First-principles data

* monoclinic ordered Sn0.5Ge0.5 in C2/m, at 2 GPa: HSE12 (remark: doubtful) calculated Eg 0.4 eV
* tetragonal ordered YOBr0.5I0.5 in P4mm: N12-SX calculated Eg 4.6 eV